Q: What does r²SCAN give for a Ga atom (bonded to 4 O; 2.42 Å from the defect) at an O vacancy holding two H (charge +2; as one H on metal and a hydroxyl; the missing O was bonded to 2 In and 1 Zn; nearest metals In at 2.1 Å, In at 2.1 Å, Zn at 2.6 Å, Zn at 3.6 Å and Zn at 3.6 Å) in InGaZnO4 in a low-density amorphous state at 5.53 g/cm³ (remark: not checked against measurements; a learned potential made the glass; without the cell's charged background, about 0.2 eV higher per unit of positive charge; with the core hole its sign may differ)?
A: The initial-state contribution to the Ga 1s binding energy shift from the average over Ga atoms in the defect-free film is 0.54 eV and the Ga 1s binding energy shift without final-state effects, relative to the same atom in the absence of the defect is 0.72 eV.

Task: estimate the r²SCAN result for a Ga atom (bonded to 4 O; 2.37 Å from the defect) at an O vacancy holding one H (charge +1; as H on metal; the missing O was bonded to 2 Ga and 2 Zn; nearest metals Ga at 1.8 Å, Zn at 2.1 Å, Ga at 2.4 Å, Zn at 2.6 Å and Ga at 3.4 Å) in amorphous gallium zinc oxide with an atomic Ga:Zn ratio of 2:1 (remark: not checked against measurements; a learned potential made the glass; without the cell's charged background, about 0.2 eV higher per unit of positive charge; with the core hole its sign may differ).
Answer: initial-state contribution to the Ga 1s binding energy shift from the average over Ga atoms in the defect-free film 0.33 eV and Ga 1s binding energy shift without final-state effects, relative to the same atom in the absence of the defect 0.51 eV

Task: estimate the r²SCAN result for a Ga atom (bonded to 4 O; 3.70 Å from the defect) at an O vacancy holding one H (charge +1; as H on metal; the missing O was bonded to 2 In and 2 Zn; nearest metals Zn at 2.0 Å, In at 2.2 Å, Zn at 2.2 Å, In at 2.3 Å and Ga at 3.7 Å) in amorphous oxide with a metal composition of In:Ga:Zn = 5:1:6 (remark: not checked against measurements; a learned potential made the glass; without the cell's charged background, about 0.2 eV higher per unit of positive charge; with the core hole its sign may differ).
Answer: initial-state contribution to the Ga 1s binding energy shift from the average over Ga atoms in the defect-free film 0.03 eV and Ga 1s binding energy shift without final-state effects, relative to the same atom in the absence of the defect 0.12 eV

Task: estimate the r²SCAN result for a Ga atom (neighbours O at 1.80, 1.82, 1.85 and 1.93 Å; nearest metal In at 2.97 Å) in amorphous oxide with a metal composition of In:Ga:Zn = 2:2:1 (defect-free quenched configuration #1) (remark: not checked against measurements; a learned potential made the glass).
Answer: initial-state contribution to the Ga 1s binding energy shift from the average over Ga atoms in the defect-free film -0.05 eV

Q: What does r²SCAN give for a Ga atom (bonded to 4 O; 3.79 Å from the defect) at an O vacancy holding one H (charge +1; as H on metal; the missing O was bonded to 2 Ga and 2 Zn; nearest metals Ga at 1.8 Å, Zn at 2.0 Å, Ga at 2.5 Å, Zn at 2.7 Å and Zn at 2.9 Å) in amorphous gallium zinc oxide with an atomic Ga:Zn ratio of 1:1 (remark: not checked against measurements; a learned potential made the glass; without the cell's charged background, about 0.2 eV higher per unit of positive charge; with the core hole its sign may differ)?
A: The initial-state contribution to the Ga 1s binding energy shift from the average over Ga atoms in the defect-free film is -0.35 eV and the Ga 1s binding energy shift without final-state effects, relative to the same atom in the absence of the defect is -0.03 eV.

Task: estimate the r²SCAN result for a Ga atom (neighbours O at 1.83, 1.87, 1.88, 1.98 and 2.22 Å; nearest metal Ga at 3.09 Å) in amorphous indium gallium oxide with an atomic In:Ga ratio of 1:1 (defect-free quenched configuration #2) (remark: not checked against measurements; a learned potential made the glass).
Answer: initial-state contribution to the Ga 1s binding energy shift from the average over Ga atoms in the defect-free film -0.12 eV

Q: What does r²SCAN give for a Ga atom (bonded to 4 O; 3.78 Å from the defect) at interstitial H (charge -1; as a hydroxyl; nearest metals Ga at 2.4 Å, Ga at 2.7 Å, Ga at 2.8 Å, Ga at 2.9 Å and Ga at 3.1 Å) in amorphous Ga2O3 (remark: not checked against measurements; a learned potential made the glass; metals trap two of the electrons, and in HSE06 such forms are almost never as stable as charge +1; without the cell's charged background, about 0.2 eV higher per unit of positive charge; with the core hole its sign may differ)?
A: The initial-state contribution to the Ga 1s binding energy shift from the average over Ga atoms in the defect-free film is 0.14 eV and the Ga 1s binding energy shift without final-state effects, relative to the same atom in the absence of the defect is 0.01 eV.

Task: estimate the r²SCAN result for a Ga atom (bonded to 4 O; 2.96 Å from the defect) at an O vacancy holding two H (charge 0; as two H on metals; the missing O was bonded to 1 Ga and 3 Zn; nearest metals Zn at 1.6 Å, Ga at 1.9 Å, Zn at 1.9 Å, Zn at 3.0 Å and Zn at 3.2 Å) in amorphous gallium zinc oxide with an atomic Ga:Zn ratio of 1:2 (remark: not checked against measurements; a learned potential made the glass; with the core hole its sign may differ).
Answer: initial-state contribution to the Ga 1s binding energy shift from the average over Ga atoms in the defect-free film 0.12 eV and Ga 1s binding energy shift without final-state effects, relative to the same atom in the absence of the defect -0.28 eV

Task: estimate the r²SCAN result for a Ga atom (bonded to 5 O; 3.86 Å from the defect) at interstitial H (charge -1; as a hydroxyl; nearest metals Zn at 2.4 Å, Zn at 2.5 Å, Zn at 2.8 Å, In at 2.9 Å and Ga at 2.9 Å) in amorphous oxide with a metal composition of In:Ga:Zn = 1:3:2 (remark: not checked against measurements; a learned potential made the glass; metals trap two of the electrons, and in HSE06 such forms are almost never as stable as charge +1; without the cell's charged background, about 0.2 eV higher per unit of positive charge; with the core hole its sign may differ).
Answer: initial-state contribution to the Ga 1s binding energy shift from the average over Ga atoms in the defect-free film -0.68 eV and Ga 1s binding energy shift without final-state effects, relative to the same atom in the absence of the defect -0.09 eV

Q: What does r²SCAN give for a Ga atom (bonded to 4 O; 3.17 Å from the defect) at interstitial H (charge -1; as a hydroxyl; nearest metals Ga at 2.3 Å, Zn at 2.3 Å, In at 2.6 Å, Ga at 2.8 Å and Ga at 3.0 Å) in amorphous In-Ga-Zn oxide (In:Ga:Zn = 1:2:1) (remark: not checked against measurements; a learned potential made the glass; it may ionize in a larger cell; metals trap two of the electrons, and in HSE06 such forms are almost never as stable as charge +1; without the cell's charged background, about 0.2 eV higher per unit of positive charge; with the core hole its sign may differ)?
A: The initial-state contribution to the Ga 1s binding energy shift from the average over Ga atoms in the defect-free film is -0.20 eV and the Ga 1s binding energy shift without final-state effects, relative to the same atom in the absence of the defect is -0.18 eV.

Task: estimate the r²SCAN result for a Ga atom (bonded to 5 O; 2.52 Å from the defect) at interstitial H (charge +1; as a hydroxyl; nearest metals Zn at 2.4 Å, In at 2.5 Å, Ga at 2.5 Å, Ga at 2.5 Å and Zn at 2.6 Å) in amorphous oxide with a metal composition of In:Ga:Zn = 2:1:2 (remark: not checked against measurements; a learned potential made the glass; without the cell's charged background, about 0.2 eV higher per unit of positive charge; with the core hole its sign may differ).
Answer: initial-state contribution to the Ga 1s binding energy shift from the average over Ga atoms in the defect-free film 0.00 eV and Ga 1s binding energy shift without final-state effects, relative to the same atom in the absence of the defect 0.07 eV

Task: estimate the r²SCAN result for a Ga atom (bonded to 5 O; 3.48 Å from the defect) at an O vacancy (charge +2; the missing O was bonded to 2 Ga and 1 Zn; nearest metals Ga at 2.0 Å, Zn at 2.4 Å, Ga at 2.9 Å, Ga at 3.0 Å and Ga at 3.1 Å) in amorphous gallium zinc oxide with an atomic Ga:Zn ratio of 5:1 (remark: not checked against measurements; a learned potential made the glass; includes a lasting rearrangement of the glass; without the cell's charged background, about 0.2 eV higher per unit of positive charge; with the core hole its sign may differ).
Answer: initial-state contribution to the Ga 1s binding energy shift from the average over Ga atoms in the defect-free film 0.07 eV and Ga 1s binding energy shift without final-state effects, relative to the same atom in the absence of the defect 0.10 eV

Q: What does r²SCAN give for a Ga atom (bonded to 4 O; 3.64 Å from the defect) at an O vacancy holding one H (charge +1; as H on metal; the missing O was bonded to 2 In and 1 Ga; nearest metals Ga at 1.7 Å, In at 2.2 Å, In at 2.3 Å, Zn at 2.7 Å and Zn at 3.5 Å) in amorphous oxide with a metal composition of In:Ga:Zn = 4:2:3 (remark: not checked against measurements; a learned potential made the glass; without the cell's charged background, about 0.2 eV higher per unit of positive charge; with the core hole its sign may differ)?
A: The initial-state contribution to the Ga 1s binding energy shift from the average over Ga atoms in the defect-free film is 0.20 eV and the Ga 1s binding energy shift without final-state effects, relative to the same atom in the absence of the defect is 0.00 eV.

Task: estimate the r²SCAN result for a Ga atom (bonded to 5 O; 2.69 Å from the defect) at interstitial H (charge -1; as H on metal; nearest metals Zn at 1.6 Å, Ga at 2.6 Å, Ga at 2.7 Å, Ga at 3.1 Å and Ga at 3.1 Å) in amorphous oxide with a metal composition of In:Ga:Zn = 2:3:1 (remark: not checked against measurements; a learned potential made the glass; usually not the lowest form at this charge; without the cell's charged background, about 0.2 eV higher per unit of positive charge; with the core hole its sign may differ).
Answer: initial-state contribution to the Ga 1s binding energy shift from the average over Ga atoms in the defect-free film -0.61 eV and Ga 1s binding energy shift without final-state effects, relative to the same atom in the absence of the defect -0.08 eV

Q: What does r²SCAN give for a Ga atom (bonded to 5 O; to 4 O without the defect; 2.39 Å from the defect) at interstitial H (charge -1; as a hydroxyl; nearest metals Ga at 2.4 Å, Ga at 2.7 Å, In at 2.7 Å, Ga at 2.9 Å and Ga at 3.6 Å) in amorphous indium gallium oxide with an atomic In:Ga ratio of 1:5 (remark: not checked against measurements; a learned potential made the glass; metals trap two of the electrons, and in HSE06 such forms are almost never as stable as charge +1; includes a lasting rearrangement of the glass; without the cell's charged background, about 0.2 eV higher per unit of positive charge; with the core hole its sign may differ)?
A: The initial-state contribution to the Ga 1s binding energy shift from the average over Ga atoms in the defect-free film is -0.57 eV and the Ga 1s binding energy shift without final-state effects, relative to the same atom in the absence of the defect is -0.31 eV.

Task: estimate the r²SCAN result for a Ga atom (bonded to 5 O; 3.99 Å from the defect) at interstitial H (charge -1; as a hydroxyl; nearest metals Zn at 2.3 Å, Zn at 2.5 Å, Zn at 2.6 Å, In at 2.9 Å and Zn at 2.9 Å) in amorphous oxide with a metal composition of In:Ga:Zn = 1:1:2 (remark: not checked against measurements; a learned potential made the glass; it may ionize in a larger cell; metals trap two of the electrons, and in HSE06 such forms are almost never as stable as charge +1; includes a lasting rearrangement of the glass; without the cell's charged background, about 0.2 eV higher per unit of positive charge; with the core hole its sign may differ).
Answer: initial-state contribution to the Ga 1s binding energy shift from the average over Ga atoms in the defect-free film 0.32 eV and Ga 1s binding energy shift without final-state effects, relative to the same atom in the absence of the defect 0.17 eV

Task: estimate the r²SCAN result for a Ga atom (bonded to 4 O; 3.06 Å from the defect) at interstitial H (charge -1; as H on metal; nearest metals Zn at 1.7 Å, Ga at 1.7 Å, Zn at 2.8 Å, Zn at 2.9 Å and Ga at 3.1 Å) in amorphous oxide with a metal composition of In:Ga:Zn = 5:1:3 (remark: not checked against measurements; a learned potential made the glass; usually not the lowest form at this charge; includes a lasting rearrangement of the glass; without the cell's charged background, about 0.2 eV higher per unit of positive charge; with the core hole its sign may differ).
Answer: initial-state contribution to the Ga 1s binding energy shift from the average over Ga atoms in the defect-free film -0.04 eV and Ga 1s binding energy shift without final-state effects, relative to the same atom in the absence of the defect 0.07 eV

Q: What does r²SCAN give for a Ga atom (bonded to 4 O; 3.44 Å from the defect) at interstitial H (charge -1; as H on metal; nearest metals In at 1.9 Å, In at 1.9 Å, In at 2.9 Å, Zn at 3.3 Å and Ga at 3.4 Å) in amorphous oxide with a metal composition of In:Ga:Zn = 2:1:1 (remark: not checked against measurements; a learned potential made the glass; usually not the lowest form at this charge; without the cell's charged background, about 0.2 eV higher per unit of positive charge; with the core hole its sign may differ)?
A: The initial-state contribution to the Ga 1s binding energy shift from the average over Ga atoms in the defect-free film is -0.27 eV and the Ga 1s binding energy shift without final-state effects, relative to the same atom in the absence of the defect is 0.03 eV.

Task: estimate the r²SCAN result for a Ga atom (neighbours O at 1.80, 1.84 and 1.85 Å; H at 1.62 Å; nearest metal Ga at 3.15 Å; 1.62 Å from the defect) at an O vacancy holding two H (charge 0; as two H on metals; the missing O was bonded to 2 In and 2 Ga; nearest metals Ga at 2.1 Å, In at 2.1 Å, Ga at 2.2 Å, In at 2.5 Å and Ga at 3.3 Å) in amorphous In-Ga oxide (In:Ga = 3:1) (remark: not checked against measurements; a learned potential made the glass; with the core hole its sign may differ).
Answer: initial-state contribution to the Ga 1s binding energy shift from the average over Ga atoms in the defect-free film -0.12 eV and Ga 1s binding energy shift without final-state effects, relative to the same atom in the absence of the defect 0.14 eV

Task: estimate the r²SCAN result for a Ga atom (bonded to 4 O; 2.62 Å from the defect) at interstitial H (charge +1; as a hydroxyl; nearest metals Zn at 2.4 Å, In at 2.6 Å, Ga at 2.6 Å, In at 2.7 Å and In at 2.8 Å) in amorphous oxide with a metal composition of In:Ga:Zn = 10:1:1 (remark: not checked against measurements; a learned potential made the glass; without the cell's charged background, about 0.2 eV higher per unit of positive charge; with the core hole its sign may differ).
Answer: initial-state contribution to the Ga 1s binding energy shift from the average over Ga atoms in the defect-free film 0.05 eV and Ga 1s binding energy shift without final-state effects, relative to the same atom in the absence of the defect 0.17 eV

Q: What does r²SCAN give for a Ga atom (bonded to 4 O; 3.03 Å from the defect) at interstitial H (charge -1; as a hydroxyl; nearest metals In at 2.4 Å, In at 2.4 Å, In at 2.5 Å, In at 2.9 Å and Ga at 3.0 Å) in amorphous In-Ga-Zn oxide (In:Ga:Zn = 4:1:1) (remark: not checked against measurements; a learned potential made the glass; metals trap two of the electrons, and in HSE06 such forms are almost never as stable as charge +1; includes a lasting rearrangement of the glass; without the cell's charged background, about 0.2 eV higher per unit of positive charge; with the core hole its sign may differ)?
A: The initial-state contribution to the Ga 1s binding energy shift from the average over Ga atoms in the defect-free film is -0.14 eV and the Ga 1s binding energy shift without final-state effects, relative to the same atom in the absence of the defect is -0.17 eV.

Task: estimate the r²SCAN result for a Ga atom (bonded to 4 O; 3.27 Å from the defect) at an O vacancy (charge 0; the missing O was bonded to 4 In; nearest metals In at 1.9 Å, In at 2.1 Å, In at 2.2 Å, Ga at 3.3 Å and In at 3.6 Å) in amorphous indium gallium oxide with an atomic In:Ga ratio of 1:2 (remark: not checked against measurements; a learned potential made the glass; with the core hole its sign may differ).
Answer: initial-state contribution to the Ga 1s binding energy shift from the average over Ga atoms in the defect-free film 0.25 eV and Ga 1s binding energy shift without final-state effects, relative to the same atom in the absence of the defect 0.09 eV